Simulation summary

| formula | space group | system | theory | result | experiment |
|---|---|---|---|---|---|
| ordered InAl0.5Ga0.5O3 | R-3 | at 15 GPa | PET-OMat-S (machine-learned potential) | V/N 10.0 Å^3/atom | - |
| Cs6Cr2O5 | Cm | +1% uniaxial strain along [100] | DFT (PBE) | V/N 27.2 Å^3/atom | - |
| ScTiN2 | P4mm | - | DFT (PBE) | V/N 10.5 Å^3/atom | - |
| MnO | R-3m | - | DFT (PBE) | highest spin moment of any atom 4.367 Bohr magnetons | ordered moment = 4.7 μB (NaCl type, rhombohedrally distorted, for Mn) |
| PbNi3Mn4O12 | R-3 | - | PBE+U | V/N 10.3 Å^3/atom | - |
| CaTaO3 | Pm-3m | -0.75% uniaxial strain along [110] | DFT (PBEsol) | mean density of states in a window of roughly ±0.2 eV centred on EF 0.226 states/eV per atom; strain energy Es 0.214 meV per atom; uniaxial stress (+ tensile, − compressive) -0.639 GPa | - |
| GaP | R-3m | +3.6% biaxial strain in the (0001) plane, other dimensions held | DFT (PBE) | strain energy Es 27.21 meV per atom; mean biaxial stress (tension positive) 5.242 GPa | - |
| CuPt-ordered GaP0.5As0.5 | - | - | DFT (PBEsol) | lattice constant a 3.917 angstrom; c-axis length 19.49 angstrom; D_calc 4.718 g cm⁻³; nearest-neighbor distance averaged over all atoms 2.375 angstrom | - |